{"compound": "BaMgPtGe2", "space_group": "I-4m2", "system": "(100) surface, 4.4 Å film", "method": "r²SCAN", "work function [eV]": 2.65}